Simulation summary

Task: estimate the rev-vdW-DF2 on r²SCAN+rVV10 geometries result for one H2 molecule in a-Hf2Si2O5N2 (lowest-energy interstitial site of one cell, centre 2.18 Å from the nearest pristine host atom, shortest contact with the host H···Hf 2.20 Å) (remark: not checked against measurements; a learned potential made the glass).
Answer: E_sol (vs. free gas, < 0 if bound) -0.02 eV

Task: estimate the one-shot HSE06 on r²SCAN+rVV10 orbitals and geometries result for a substrate-free Hf0.5Zr0.5O2 film with a thickness of 6 cation layers, cut parallel to the (010) plane of the polar Pca21 crystal (polar axis along c, alternating Hf and Zr planes, 2 H2O adsorbed per 27 Å² surface cell on each side) (remark: not checked against measurements; sensitive to the arrangement of H; the k-mesh can miss a band edge).
Answer: E_ea relative to the bulk conduction-band edge (mean of both sides) 2.17 eV

Q: What does r²SCAN+rVV10 give for the band of the Mo-F stretch of F bonded to Mo and W (4 modes per cell) at the reacting site after the step WF6 → WF5* + F* on bare (110)-oriented Mo (1.1 nm² per periodic cell) (remark: not checked against measurements; the product may have lower forms)?
A: The out-of-plane IR intensity per cell is 7.8 km/mol.

Task: estimate the r²SCAN with semicore states result for an In atom (bonded to 6 O at 2.10 to 2.28 Å) (the lower in coupling of 2 such) in amorphous In2O3 (defect-free, quenched sample 7) (remark: such values missed their lab check, which had only other elements; a learned potential made the glass).
Answer: ¹¹⁵In nuclear quadrupole coupling constant (C_Q) -155 MHz

Q: What does r²SCAN on r²SCAN+rVV10 geometries give for a surface Pt atom (bonded to 9 Pt, and to N of the adsorbate; 0.2 Å above the adsorbate-free surface's top heavy atom) beside reacted NF3 (split into FN (on Pt) and 2 × F (on Pt)) on adsorbate-free Pt (111) facet (adsorption density 0.94 nm⁻²) (remark: other products may be lower)?
A: The ground-state q_Bader(Pt) is 0.30 e and the Bader charge on core-ionised Pt, counting the hole's positive charge is 0.28 e.

Q: What does rev-vdW-DF2 give for the reaction Rh(CH2CHCH2)(CO)2* + O* → Rh(CO)2* + CH2CH(CH2)O* on Rh(211) precovered with 7.5 O per nm² (1.07 nm² cell) (remark: the layer rearranges into a higher form than its reference, and a lower one may exist; the barrier may be too low, as DFT didn't follow the whole path; DFT didn't follow the whole path)?
A: The Rh-C separation at the saddle point for the dissociating bond is 2.23 Å, the d(C–O) at the transition state for the incipient bond is 1.44 Å, the modulus of the imaginary harmonic frequency of the transition structure on a rigid slab is 109 1/cm, the total net Bader charge of the adsorbed species in the TS geometry is -0.54 e and the ZPE correction to E_a,fwd is -0.02 eV.

Q: What does ωB97X-D3(BJ) give for the gas-phase proton-transfer reaction Ta(OH)2I3 + H2O → Ta(OH)3I2 + HI?
A: The new Ta–O bond length in the first product is 1.88 Å, the Mayer bond order between the newly bonded Ta and O atoms in the first product is 1.24, the Hirshfeld charge of Ta in the first product is 0.68 e, the newly formed H–I bond distance in product 2 is 1.61 Å and the H–I Mayer bond order in the second product (new bond) is 0.99.

Task: estimate the r²SCAN+rVV10 result for the reaction (O)2Si(SiCl3)Cl* + H2O → (O)2Si(SiCl3)(OH)* + HCl (co-reactant's ligand exchange; following O-H* + Si2Cl6 → O-Si(SiCl3)Cl2* + HCl and then O-H* + O-Si(SiCl3)Cl2* → (O)2Si(SiCl3)Cl* + HCl; the grafted Si is bonded to two O of the surface; SiCl3 = trichlorosilyl) on amorphous SiO2 with 4.1 OH per nm² (1.45 nm² cell) (remark: one patch of a glass that a learned potential made).
Answer: reaction-induced change in the cell's outward surface dipole, with any gaseous byproduct removed, relative to the surface before the step -0.12 e Å

Q: What does ωB97M-V/SMD//B3LYP-D4 give for the aqueous cleavage of the W-O bond of WO2(OH)-OWO2OH (a cluster model of WO3) by acid hydrolysis with H3O⁺ (1 further explicit water, etchant at 1 mol/L, hydrolysis) (remark: this method missed its lab check; the change with temperature is unreliable; rough, as its top isn't a saddle; the metal has fewer neighbors than in many solids, so may react far more easily than its film; the metal may hold too few waters; with so few waters the barrier may be far off; ωB97M-V's barriers on metals are below measured ones; forms with a further bridge, which can be much lower, were left out)?
A: The largest free energy barrier at 80 °C measured from the reactants or any preceding minimum is 52.9 kJ mol⁻¹, the log10(k_Eyring/s⁻¹) per bond at 80 °C with 1 mol/L etchant is 5.0, the largest free energy barrier at 160 °C measured from the reactants or any preceding minimum is 67.3 kJ mol⁻¹ and the log10(k_Eyring/s⁻¹) per bond at 160 °C with 1 mol/L etchant is 4.8.

Q: What does ωB97M-V/SMD//B3LYP-D4 give for the H3PO4-assisted hydrolysis of the Si–Si bond in the silicon cluster model Si(SiH3)3-SiH3 in aqueous solution (3 additional explicit water molecules, 1 M etchant, associative mechanism) (remark: this method missed its lab check)?
A: The ΔG(separated reactants → reactant complex) at 25 °C is 25.0 kJ mol⁻¹, the free energy of intermediate 1 (adduct) at 25 °C with respect to the separated reactants is 156.8 kJ mol⁻¹, the Gibbs free energy of TS2 (Si–Si bond cleavage) relative to the separated reactants at 25 °C is 173.4 kJ mol⁻¹, the relative Gibbs energy ΔG of INT2 (bond cleaved, incoming group bound to the central atom, 25 °C, separated reactants as zero) is 162.1 kJ mol⁻¹ and the Gibbs energy ΔG of the post-reactive complex relative to the reactants at infinite separation (25 °C) is -9.9 kJ mol⁻¹.

Q: What does RPBE-D3(0) on r²SCAN+rVV10 geometries give for one F atom on free-standing graphene with a 21.8° tilt boundary of pentagons and heptagons (remark: barely checked against measurements)?
A: The binding energy at the most stable site (relative to the free atom, positive if bound) is 2.22 eV, the energy relative to ½ F2, at its deepest site is -1.24 eV and the ΔE vs a pristine-sheet adatom (deepest site) is -0.68 eV.

Task: estimate the PBEsol on HSE06 geometries result for a pair made of an oxygen atom occupying a phosphorus lattice site and a zinc atom occupying a gallium lattice site in zinc-blende gallium monophosphide (charge -1, spin 1/2, about Cs symmetry, nucleus: P with 4 Ga at 2.35 to 2.39 Å, 2.39 Å from the atom with the most spin) (remark: this charge is never the stable one).
Answer: Voronoi spin population of the atom 0.052 electrons

Task: estimate the rev-vdW-DF2 result for the reaction Zn(C2H5)2* → Zn(C2H5)* + C2H5* on Ni(111) (remark: this method missed its lab check; it probably has a faster way to split; no saddle, as the path falls straight to the products).
Answer: energy barrier of the proposed pathway from the adsorbed reactant 0.04 eV and E_a,app along the proposed path (gas-phase reactant as reference) -1.11 eV

Task: estimate the RPBE//rev-vdW-DF2 result for the reaction Si2H6* + Cl* → SiH3SiH2* + HCl* on Ir(111) precovered with 7.8 Cl per nm² (1.03 nm² cell) (remark: a bond is so stretched that an adsorbate may be little more than its pieces; the layer rearranges into a higher form than its reference, and a lower one may exist; the search may have missed a lower arrangement of the layer; no saddle was found on the path).
Answer: maximum energy along the proposed path relative to the separately adsorbed products 1.45 eV

Task: estimate the HSE06 result for Al on Ge's site next to Al on Ge's site in rutile GeO2 (P42/mnm) (charge 0, spin 1, about Cs symmetry, nucleus: O with 1 Ge at 1.97 Å and 2 Al at 1.98 to 2.02 Å, with the most spin).
Answer: ¹⁷O principal hyperfine coupling constant (smallest in magnitude) 35.9 MHz, principal component of A(¹⁷O) with the second-largest magnitude 37.7 MHz, ¹⁷O A-tensor eigenvalue of largest magnitude -155 MHz and core contribution to the ¹⁷O Fermi contact term 54.4 MHz

Task: estimate the ωB97M-V/SMD//B3LYP-D4 with no outer waters result for the aqueous conversion of [Hf(C2H4NO2)(OH)(H2O)4]²⁺ (pentagonal bipyramidal, singlet, ligand bound by 1 O on N and 1 carbonyl O, protonated at amide N) to [Hf(C2H4NO2)(OH)(H2O)5]²⁺ (dodecahedral, singlet, ligand bound by 1 O on N and 1 carbonyl O, protonated at amide N) (balanced by liquid water; ligand, in any protonation state: acetohydroxamate) (remark: not checked against measurements).
Answer: standard Gibbs energy change at 25 °C 14.9 kJ mol⁻¹

Q: What does r2SCAN give for a pair made of sulfur at a substitutional site and an interstitial fluorine atom in germanium-I (at the experimental lattice parameters, charge state +1)?
A: The net Bader charge of one germanium atom located 0.6 Å from the centre of the defect is 0.45 e, the Ge Bader charge averaged over 3 atoms located 2.6 Å from the center of the defect is 0.02 e, the Ge Bader charge averaged over 3 atoms located 4.0 Å from the center of the defect is 0.24 e, the Ge Bader charge averaged over 3 atoms located 4.1 Å from the center of the defect is 0.12 e, the Ge Bader charge averaged over 4 atoms located 4.6 Å from the center of the defect is 0.00 e and the Ge Bader charge averaged over 3 atoms located 4.8 Å from the center of the defect is 0.04 e.

Task: estimate the r²SCAN+rVV10 result for Er on Zn's site in MgZnSe2 (P-4m2) (an ordered alloy).
Answer: net atomic charge of Er from Bader analysis, defect charge state +1 1.87 e

Q: What does HSE06//r²SCAN+rVV10 give for the removal of one surface atom as AlBr3(g) on (10-10) surface of AlN, capped with one OH per top-layer Al and one H per top-layer N, in which 4.3 OH per nm² have been replaced by Br (0.93 nm² slab cell) (remark: not checked against measurements; an upper bound; the starting surface has a lower form)?
A: The removal energy of the most easily removed site found, with surface species providing any ligands is 5.86 eV.

Task: estimate the HSE06 result for a pair made of a scandium atom occupying a hafnium lattice site and a tantalum atom occupying a hafnium lattice site in baddeleyite-type hafnium(IV) oxide (charge +1, spin 1/2, about C1 symmetry, nucleus: Ta with 7 O at 1.94 to 2.23 Å, part of the defect, 5.35 Å from the atom with the most spin) (remark: transition-metal guests' couplings missed their lab check; the isotropic part lacks core polarization; in a test radical the isotropic part was over 25% off the all-electron value).
Answer: A_dip(¹⁸¹Ta) (A∥ = A_iso + 2A_dip) 0.05 MHz

Q: What does HSE06 give for a pair made of a hafnium atom occupying an indium lattice site and antisite zinc on the gallium sublattice in monoclinic indium gallium zinc oxide (InGaZnO4) (P2/m) (Ga and Zn ordered in rows, charge +1, spin 1/2, on the In site with 6 O at a mean 2.19 Å, about Cs symmetry, nucleus: Zn with 5 O at 1.96 to 2.20 Å, 2.05 Å from the atom with the most spin, mean of 2 alike) (remark: the isotropic part lacks core polarization)?
A: The a_iso(⁶⁷Zn) is -11.6 MHz and the ⁶⁷Zn anisotropic hyperfine constant b (A∥ = a + 2b) is -0.53 MHz.

Task: estimate the r²SCAN+rVV10 result for a gain peak (mostly the umbrella of CH3 bonded to Si) in the infrared difference spectrum (after less before, reacting groups only, field normal to the surface, 20 cm-1 line width) of the step N-H* + SiMe3(NMe2) → N-SiMe2(NMe2)* + CH4 on β-Si3N4(0001) with surface densities of 6.0 nm⁻² for NH2 and 6.0 nm⁻² for NH (1.5 nm² per periodic cell) (remark: not checked against measurements; the product may have lower forms).
Answer: gain in integrated IR intensity per cell, taken as that of one line of matching height 91 km/mol

Task: estimate the transition-state theory on r²SCAN+rVV10 result for an isolated Ti adatom on Cu(110) under 1.5% biaxial compressive strain (remark: not checked against measurements).
Answer: adatom hop rate per path along the easy diffusion direction at 25 °C 7.4e+08 s⁻¹, adatom hop rate per path along the easy diffusion direction at 100 °C 3.9e+09 s⁻¹, adatom hop rate per path along the easy diffusion direction at 250 °C 2.5e+10 s⁻¹ and adatom hop rate per path along the easy diffusion direction at 400 °C 7.2e+10 s⁻¹

Q: What does a mean-field microkinetic model on optB88-vdW//rev-vdW-DF2 (worse than guessing on published processes) give for W growth on W(110) by thermal ALD, half-cycle A: W(CO)6, half-cycle B: CH3CH(CH3)OH (doses: 10 Pa for 2 s then 100 Pa for 10 s, with 5 s purges) (remark: this model missed its lab check; the model has no sink for the precursor's carbon, so any that stays limits growth; no growth of W, with solid C favoured; that may be false, as this functional puts deposition too far uphill)?
A: The net growth per cycle (GPC) of W at 100 °C is 0.00 atoms/nm², the net growth per cycle (GPC) of W at 200 °C is 0.00 atoms/nm², the net growth per cycle (GPC) of W at 300 °C is 0.00 atoms/nm² and the net growth per cycle (GPC) of W at 400 °C is 0.00 atoms/nm².